r²SCAN+rVV10 predicts that Ca3MgTe4 (Pm-3m) has a ρ_calc of 4.44 g/cc, an energy above the convex hull of competing phases of 45 meV atom⁻¹ and a cohesive energy (E_coh) of 3.97 eV/atom.
Boltzmann equation in r²SCAN gives Sc6IrO12 (R-3) (remark: without scattering by spins) a κ_ph anisotropy ratio (max/min, 300 K, r2SCAN-BTE) of 1.30, a lowest directional κ_L at 300 K (r2SCAN, phonon BTE) of 5.92 W/mK and a r2SCAN BTE lattice thermal conductivity at 300 K, averaged over x, y and z of 6.52 W/mK.